DFT results

At the r²SCAN level, Ca3Rh7Zn2 (space group R-3m) shows a Rh 4d orbital occupancy per atom of 8.5, a centre of gravity of the occupied Rh 4d states with respect to the Fermi energy of -2.17 eV, a Zn 3d orbital occupancy per atom of 10 and a centre of gravity of the occupied Zn 3d states with respect to the Fermi energy of -7.05 eV.
At the r²SCAN+rVV10 level, orthorhombic KCuAm2Se4 (space group Cmcm) shows a K 3p orbital occupancy per atom of 6.0, a centre of gravity of the occupied K 3p states with respect to the Fermi energy of -13.84 eV, a Cu 3d orbital occupancy per atom of 9.7, a centre of gravity of the occupied Cu 3d states with respect to the Fermi energy of -2.27 eV, an Am 6d orbital occupancy per atom of 2.0 and an Am 5f orbital occupancy per atom of 6.5.
At the r²SCAN level, monoclinic La3In2Al4 (space group C2/m) shows a La 5d orbital occupancy per atom of 2.0, a centre of gravity of the occupied La 5d states with respect to the Fermi energy of -1.48 eV, a La 4f orbital occupancy per atom of 0.1, a centre of gravity of the occupied La 4f states with respect to the Fermi energy of -1.29 eV, an In 5s orbital occupancy per atom of 1.0 and a centre of gravity of the occupied In 5s states with respect to the Fermi energy of -6.06 eV.
At the r²SCAN level, tetragonal CoPtP (space group P4/nmm) shows a Co 3d orbital occupancy per atom of 8.0, a centre of gravity of the occupied Co 3d states with respect to the Fermi energy of -2.49 eV, a Pt 5d orbital occupancy per atom of 8.9, a centre of gravity of the occupied Pt 5d states with respect to the Fermi energy of -4.19 eV, a P 3p orbital occupancy per atom of 3.6 and a centre of gravity of the occupied P 3p states with respect to the Fermi energy of -6.37 eV.
According to r²SCAN+rVV10, rhombohedral TlBiS2 (thallium bismuth disulfide) (space group R-3m) has a Tl 6s orbital occupancy per atom of 1.9, an occupied Tl 6s band center relative to the valence band maximum of -4.71 eV, a Tl 6p orbital occupancy per atom of 1.0, a Bi 6s orbital occupancy per atom of 2.0, an occupied Bi 6s band center relative to the valence band maximum of -10.36 eV and a Bi 6p orbital occupancy per atom of 2.2.
According to r²SCAN, orthorhombic Pt3Cu2Ga (space group Cmmm) has a Pt 5d orbital occupancy per atom of 9.1, a centre of gravity of the occupied Pt 5d states with respect to the Fermi energy of -3.36 eV, a Cu 3d orbital occupancy per atom of 9.7, a centre of gravity of the occupied Cu 3d states with respect to the Fermi energy of -2.40 eV, a Ga 4s orbital occupancy per atom of 1.1 and a centre of gravity of the occupied Ga 4s states with respect to the Fermi energy of -7.73 eV.
At the r²SCAN+U level, rhombohedral Na2TlFeF6 (space group R3) shows a Tl 6s orbital occupancy per atom of 1.9, an occupied Tl 6s band center relative to the valence band maximum of -1.90 eV, a Tl 6p orbital occupancy per atom of 0.4, an occupied Tl 6p band center relative to the valence band maximum of -2.86 eV, a Fe 3d orbital occupancy per atom of 5.5 and an occupied Fe 3d band center relative to the valence band maximum of -5.68 eV.
According to r²SCAN, AuTaS3 (space group Pnma) has an Au 5d orbital occupancy per atom of 9.5, an occupied Au 5d band center relative to the valence band maximum of -3.98 eV, a Ta 5d orbital occupancy per atom of 3.6, a S 3p orbital occupancy per atom of 4.5 and an occupied S 3p band center relative to the valence band maximum of -3.44 eV.
According to r²SCAN, monoclinic Ba2Pd6CuSb (space group C2/m) has a Sb 5s orbital occupancy per atom of 1.6, a centre of gravity of the occupied Sb 5s states with respect to the Fermi energy of -10.11 eV, a Sb 5p orbital occupancy per atom of 3.5 and a centre of gravity of the occupied Sb 5p states with respect to the Fermi energy of -3.61 eV.
At the r²SCAN+rVV10 level, C14H18Cl2N2O2Pd (space group P21/c) shows a C 2p orbital occupancy per atom of 2.8, an occupied C 2p band center relative to the valence band maximum of -5.38 eV, an O 2p orbital occupancy per atom of 4.2, an occupied O 2p band center relative to the valence band maximum of -5.01 eV, a Cl 3p orbital occupancy per atom of 5.5 and an occupied Cl 3p band center relative to the valence band maximum of -2.27 eV.
According to r²SCAN, cubic Y4AgGa12 (space group Im-3m) has a Ga 4p orbital occupancy per atom of 2.1 and a centre of gravity of the occupied Ga 4p states with respect to the Fermi energy of -3.56 eV.
At the r²SCAN level, TiMn2Co (space group F-43m) shows a Ti 3d orbital occupancy per atom of 3.1, a centre of gravity of the occupied Ti 3d states with respect to the Fermi energy of -2.21 eV, a Mn 3d orbital occupancy per atom of 5.6, a centre of gravity of the occupied Mn 3d states with respect to the Fermi energy of -3.35 eV, a Co 3d orbital occupancy per atom of 7.8 and a centre of gravity of the occupied Co 3d states with respect to the Fermi energy of -2.37 eV.